Calculations on InSb-IV (Cmcm) with r²SCAN+rVV10 yield a Drude plasma frequency for E ∥ a of 7.24 eV, an intraband plasma frequency for b-axis polarisation of 6.66 eV, a plasma frequency for light polarized along c of 3.55 eV and a maximum plasma frequency over all directions of 7.24 eV.
Calculations on orthorhombic ZnTe (Cmcm, no. 63) with r²SCAN+rVV10 yield a Drude plasma frequency for E ∥ a of 4.37 eV, an intraband plasma frequency for b-axis polarisation of 2.65 eV, a plasma frequency for light polarized along c of 4.31 eV and a maximum plasma frequency over all directions of 4.37 eV.